Computed values

In-Ga-Zn oxide (amorphous, 3:1:1 metal atomic ratio), In atom (neighbours O at 2.04, 2.16, 2.39 and 2.51 Å; H at 1.73 Å; nearest metal In at 3.19 Å; 1.73 Å from the defect) at an O vacancy holding one H (charge -1; as H on metal; the missing O was bonded to 2 In and 1 Ga; nearest metals In at 2.0 Å, Ga at 2.2 Å, In at 2.3 Å, In at 3.4 Å and Ga at 3.6 Å) by r2SCAN meta-GGA (remark: such values missed their lab check, which had only other elements; a learned potential made the glass; metals trap two of the electrons, and in HSE06 such forms are almost never as stable as charge +1) -> ¹¹⁵In quadrupole coupling C_Q (eQV_zz/h) 439 MHz, EFG asymmetry parameter η 0.89